DFT results

According to DFT-LDA, rhombohedral CaSnSe2 (R-3m, rhombohedral) has a harmonic mean of the directional hole effective masses of 0.242 m0.
According to rVV10, Bi2Sc2STe5 (R3m) has a harmonic mean of the directional hole effective masses of 0.333 m0.
According to r²SCAN, InScB2As4 (I-42m) (remark: doubtful: the gap is so narrow that the bands may be inverted) has a harmonic mean of the directional hole effective masses of 0.661 m0.
According to LAK, cubic BaSrY4O8 (F-43m, cubic) has a harmonic mean of the directional hole effective masses of 1.667 m0.
At the r²SCAN level, InGa2Al3Sb6 (P3m1) shows a harmonic mean of the directional hole effective masses of 0.149 m0.
At the HSEsol+SOC level, monoclinic Ba3SrCaO5 (Cm, monoclinic) (remark: doubtful) shows a harmonic mean of the directional hole effective masses of 0.913 m0.
According to r²SCAN, Na3LaAc2Te6 (C2/m) has a harmonic mean of the directional hole effective masses of 0.956 m0, a maximum phonon frequency at Γ (simulation cell) of 145.8 cm^-1 and an enthalpy of mixing ΔH_mix from the R-3m end members NaAcTe2 and NaLaTe2 of 1.764 meV/atom.
At the PBEsol+U level, orthorhombic ScVO4 (scandium orthovanadate) (Cmcm, orthorhombic) (remark: doubtful) shows a harmonic mean of the directional hole effective masses of 1.934 m0.
According to r2SCAN+rVV10, trigonal CdBeSSe (P3m1, trigonal) has a harmonic mean of the directional hole effective masses of 0.436 m0.
At the LDA (VWN) level, tetragonal Mg4ZnO5 (I4/m, tetragonal) (remark: doubtful) shows a harmonic mean of the directional hole effective masses of 2.375 m0.
According to r2SCAN+SOC, tetragonal GaGe2P (I-42d, tetragonal) has a harmonic mean of the directional hole effective masses of 0.110 m0.
At the r²SCAN level, tetragonal Cs2PtF4Cl2 (I4/mmm, tetragonal) shows a harmonic mean of the directional hole effective masses of 2.520 m0.
At the mTASK level, tetragonal Ag4Au2TaNbSe8 (P-4m2, tetragonal) shows a harmonic mean of the directional hole effective masses of 0.615 m0.
At the r2SCAN+D3(BJ) level, rhombohedral LiTlO (R-3m, rhombohedral) (remark: doubtful) shows a harmonic mean of the directional hole effective masses of 0.891 m0.
According to r²SCAN, CaGaAlSe2S2 (P21) has a harmonic mean of the directional hole effective masses of 1.306 m0, a maximum phonon frequency at Γ (simulation cell) of 446.2 cm^-1 and an enthalpy of mixing ΔH_mix from the Cmcm end members CaGaAlS4 and CaGaAlSe4 of 6.311 meV/atom.
According to DFT-LDA, rhombohedral NaPt2S3 (R-3m, rhombohedral) has a harmonic mean of the directional hole effective masses of 0.993 m0.
At the HSE level, tetragonal Sn5SSe3Te (I4mm, tetragonal) (remark: doubtful: the gap is so narrow that the bands may be inverted) shows a harmonic mean of the directional hole effective masses of 0.136 m0.
According to r²SCAN, tetragonal Cu3AgCl4 (I-42m, tetragonal) has a harmonic mean of the directional hole effective masses of 1.043 m0.
At the MN15-L level, Rb2MgCdAs2 (P-4m2) shows a harmonic mean of the directional hole effective masses of 0.521 m0.
According to GGA-PBEsol, rhombohedral NaAuH2 (R-3m, rhombohedral) (remark: doubtful) has a harmonic mean of the directional hole effective masses of 0.425 m0.
At the r²SCAN level, orthorhombic In3P2As (Pmn21, orthorhombic) shows a harmonic mean of the directional hole effective masses of 0.128 m0.
At the r²SCAN level, monoclinic Cd2Zn2S3Se (Pm, monoclinic) shows a harmonic mean of the directional hole effective masses of 0.409 m0.
At the GGA-PBEsol level, orthorhombic Cs2Rb2AuI2Br (Cmmm, orthorhombic) (remark: doubtful) shows a harmonic mean of the directional hole effective masses of 2.450 m0.
According to mBJ, monoclinic MgGeO3 (magnesium metagermanate) (P21/m, monoclinic) (remark: doubtful) has a harmonic mean of the directional hole effective masses of 4.059 m0.
At the r²SCAN level, SrBe2PAs (I4mm) shows a harmonic mean of the directional hole effective masses of 0.233 m0.
At the TASK level, orthorhombic Zn4SSe2Te (Pmm2, orthorhombic) shows a harmonic mean of the directional hole effective masses of 0.368 m0.
At the r²SCAN level, cubic Cs2NaAlF6 (Fm-3m, cubic) (remark: doubtful) shows a harmonic mean of the directional hole effective masses of 4.714 m0.
At the rVV10 level, YInS3 (Cmc21) shows a harmonic mean of the directional hole effective masses of 0.553 m0, a G_VRH of 15.30 GPa, a Hill Young's modulus EH of 40.41 GPa and a polycrystalline Poisson's ratio ν (Hill average) of 0.320.
At the optB88-vdW level, orthorhombic Rb2NaLiZn2Se4 (C222, orthorhombic) (remark: doubtful) shows a harmonic mean of the directional hole effective masses of 1.122 m0.
At the GGA-PBEsol level, monoclinic Y3Sc2GaN6 (C2/m, monoclinic) shows a harmonic mean of the directional hole effective masses of 0.422 m0, a G_VRH of 107.8 GPa, a Hill Young's modulus EH of 270.1 GPa, a polycrystalline Poisson's ratio ν (Hill average) of 0.252 and a polycrystalline P-wave velocity of 7.612 km s⁻¹.
At the r2SCAN+D3(BJ) level, ScAlCl6 (C2) shows a harmonic mean of the directional hole effective masses of 1.602 m0.
According to AK13, rhombohedral BeMg3S2Te2 (R3m, rhombohedral) has a harmonic mean of the directional hole effective masses of 0.620 m0.